First-principles data

r²SCAN gives Ag4Sn (C2/m) a DOS near E_F (about ±0.2 eV) of 0.254 states/eV per atom, a direction-averaged ω_p of 6.659 eV and a bulk resistivity × MFP, directional mean of 12.63 10⁻¹⁶ Ω m².
GGA-PBEsol gives SrAgCuZn (R3m, no. 160) a DOS near E_F (about ±0.2 eV) of 0.439 states/eV per atom, an average band velocity magnitude at E_F of 7.529 10⁵ m/s, an isotropic shear modulus μ (Hill approximation) of 22.42 GPa, a VRH-averaged elastic modulus E of 58.57 GPa, an elastic modulus C11 of 105.0 GPa and an elastic modulus C12 of 46.50 GPa.
HSE gives Hf₃TaO (Pm3̄m, no. 221) (uniaxial [110] strain of +4.5%, laterally clamped) a DOS near E_F (about ±0.2 eV) of 0.369 states/eV per atom, a strain-induced change in total energy of 33.12 meV/atom and an applied uniaxial stress (σ > 0 for tension) of 12.70 GPa.
LDA predicts that BaMg₂Zn (R3m, no. 160) has a DOS near E_F (about ±0.2 eV) of 0.864 states/eV per atom and an average band velocity magnitude at E_F of 3.743 10⁵ m/s.
HSE predicts that Hf₈CN (Fm3̄m, no. 225) has a DOS near E_F (about ±0.2 eV) of 0.915 states/eV per atom, an isotropic shear modulus μ (Hill approximation) of 73.58 GPa, a VRH-averaged elastic modulus E of 188.0 GPa, an elastic modulus C11 of 227.6 GPa, an elastic modulus C12 of 97.56 GPa and an elastic modulus C44 of 79.92 GPa.
r2SCAN+SOC predicts that Fe5Ge (P-3m1) has a DOS near E_F (about ±0.2 eV) of 0.559 states/eV per atom, a largest atomic spin magnetic moment of 2.757 Bohr magnetons and a largest absolute orbital contribution to an atom's magnetic moment of 0.074 Bohr magnetons.
r²SCAN gives ordered SrMg₀.₅Zn₀.₅ (P4mm, no. 99) a DOS near E_F (about ±0.2 eV) of 0.765 states/eV per atom, an average band velocity magnitude at E_F of 4.157 10⁵ m/s, a direction-averaged ω_p of 3.842 eV, an ab-plane unscreened plasma frequency of 3.858 eV, an unscreened plasma frequency along c of 3.810 eV and a bulk resistivity × MFP, directional mean of 19.28 10⁻¹⁶ Ω m².
AM05 predicts that V3Mo2 (R-3m) has a DOS near E_F (about ±0.2 eV) of 0.869 states/eV per atom.
r²SCAN gives Zn₅AuCu₂ (I4/mmm, no. 139) a DOS near E_F (about ±0.2 eV) of 0.223 states/eV per atom.
vdW-DF-cx gives Hf3ZrCN3 (Pm-3m) (+0.8% biaxial strain in the (110) plane) a DOS near E_F (about ±0.2 eV) of 0.283 states/eV per atom.
r2SCAN+SOC predicts that Mg₂NbZn₃ (P4/mmm, no. 123) has a DOS near E_F (about ±0.2 eV) of 0.379 states/eV per atom.
GGA-PBEsol predicts that CuAlTe₂ (R3m, no. 160) has a DOS near E_F (about ±0.2 eV) of 0.095 states/eV per atom, an isotropic shear modulus μ (Hill approximation) of 20.67 GPa, a VRH-averaged elastic modulus E of 55.17 GPa, an elastic modulus C11 of 87.87 GPa, an elastic modulus C12 of 49.74 GPa and an elastic modulus C13 of 31.88 GPa.
PBEsol+D3(BJ) predicts that Ga₄NAs₃ (Amm2, no. 38) has a DOS near E_F (about ±0.2 eV) of 0.143 states/eV per atom.
HSE gives ZnZr3 (Cmcm) (on the lattice of MgZr3) a DOS near E_F (about ±0.2 eV) of 1.052 states/eV per atom.
rev-vdW-DF2 gives Rh₃Sn (Pm3̄m, no. 221) (at the lattice parameters of Ni₃Sn) a DOS near E_F (about ±0.2 eV) of 0.811 states/eV per atom and an average band velocity magnitude at E_F of 3.978 10⁵ m/s.
OFR2 predicts that Al₄N₃P (P3m1, no. 156) has a DOS near E_F (about ±0.2 eV) of 0.046 states/eV per atom.
PBEsol+SOC predicts that Y₂Ru₂Ga (Immm, no. 71) has a DOS near E_F (about ±0.2 eV) of 0.798 states/eV per atom.
r2SCAN-L predicts that PdAu₂In (I4̄m2, no. 119) has a DOS near E_F (about ±0.2 eV) of 0.389 states/eV per atom, an average band velocity magnitude at E_F of 8.920 10⁵ m/s and an E − E(P4/mmm) of 5.52 meV/atom.
r²SCAN gives Pt₅AlSn (P4/mmm, no. 123) a DOS near E_F (about ±0.2 eV) of 0.428 states/eV per atom.
HISS gives La₆Cd₃In (Pmm2, no. 25) (at the lattice parameters of La₆Tl₃In) (remark: doubtful: it relaxed to a cell whose proportions differ from the given one's by over 8%) a DOS near E_F (about ±0.2 eV) of 0.956 states/eV per atom.
r²SCAN predicts that In4BAs5 (R3m) (on the lattice of Ga4BAs5) has a DOS near E_F (about ±0.2 eV) of 0.039 states/eV per atom.
HSE predicts that BaCu₄As₂ (Cmmm, no. 65) (5 GPa) has a DOS near E_F (about ±0.2 eV) of 0.279 states/eV per atom.
r²SCAN predicts that Nb₂Mo₃ (C2/m, no. 12) has a DOS near E_F (about ±0.2 eV) of 0.541 states/eV per atom.
LDA gives Ti₄RuCu (P4/mmm, no. 123) a DOS near E_F (about ±0.2 eV) of 0.777 states/eV per atom.